Computed values

crystal, symmetry, case, experiment, method, remark, result
trigonal TiNbV2N4, P3m1, -1.5% biaxial strain in the (0001) plane, -, DFT (PBEsol), -, "near-Fermi-level density of states (DOS, window half-width ≈ 0.2 eV) 0.457 states/eV per atom; E_strained − E_unstrained 9.600 meV atom⁻¹; half-trace of the in-plane stress tensor (compression negative) -9.682 GPa"
1T-tantalum disulphide, -, +1% uniaxial strain along [1-100], -, DFT (LDA), -, lowest Γ-point phonon frequency excluding acoustic modes (imaginary reported as negative) 227.0 cm-1
BaPbSn2O6, P4/mmm, -1.6% uniaxial strain along [110], -, r2SCAN+rVV10, -, mean atomic volume 14 Å3/atom
tetragonal RuNi, P4/mmm, +4.5% shear strain between [001] and [100], -, WC, -, "near-Fermi-level density of states (DOS, window half-width ≈ 0.2 eV) 1.380 states/eV per atom; mean Fermi speed 3.678 10⁵ m/s; E_strained − E_unstrained 14.52 meV atom⁻¹; shear stress τ 8.599 GPa"
Pb3F5I, Cmc21, at 4.5 GPa, -, DFT (PBEsol), -, mean atomic volume 18 Å3/atom
orthorhombic Y2PF3, Cmmm, -, -, DFT (r2SCAN), -, electron band mass 0.91 m_0
MnBr2 (manganous bromide), -, ultrathin sheet, -, DFT (PBEsol), -, EA 4.5 eV
GeSi7, P-43m, -3.6% biaxial strain in the (001) plane, -, DFT (r2SCAN), without LO-TO splitting, highest optical phonon frequency at Γ 536 cm-1
Mn, Im-3m, -, "Mn (I-43m): Young's modulus = 191 GPa (293 K, annealed); Mn (α, complex cubic, I-43m): shear modulus = 77.6 GPa", MEAM (force field), not the ground state, polycrystalline shear modulus in the Voigt-Reuss-Hill approximation 39.73 GPa; polycrystalline Young's modulus (Hill) 108.7 GPa; C11 153.6 GPa; C12 127.9 GPa; C44 80.75 GPa
pre-perovskite lead(II) titanate, I4/m, -, -, r2SCAN+rVV10, -, hole conductivity effective mass (directional harmonic mean) 1.088 m_0
cubic Ta4GeC3, P-43m, -, -, r2SCAN+rVV10, -, bulk modulus B 186 GPa
hexagonal RuNi5Cu, P-6m2, -, -, SevenNet-l3i5 (machine-learned potential), -, lowest Γ-point phonon frequency excluding acoustic modes (imaginary reported as negative) 25.14 cm-1
orthorhombic Ta2ZnSn, Pmmm, +0.8% biaxial strain in the (001) plane, -, PET-OMAD-S (machine-learned potential), -, E_strained − E_unstrained 1.955 meV atom⁻¹; half-trace of the in-plane stress tensor (compression negative) 2.462 GPa
tetragonal ZrGeO4 (zirconium orthogermanate), P-421m, -, -, HSEsol, -, theoretical bandgap energy 4.2 eV
tetragonal TaMo3, I4/mmm, -, -, DFT (PBE), -, mean atomic volume 16 Å3/atom
hexagonal SiGe, P63/mmc, -, -, r2SCAN+rVV10, -, "near-Fermi-level density of states (DOS, window half-width ≈ 0.2 eV) 0.346 states/eV per atom"